First-principles data

With r2SCAN meta-GGA, we obtain for Nb2N (Pnnm) (no spin) a modulus of elasticity in shear of 130 GPa and an elastic modulus (E) of 334 GPa.
Calculations on Hf3Lu4N4S6 (Pm) with HSE06 hybrid DFT yield a computed E_gap of 1.95 eV.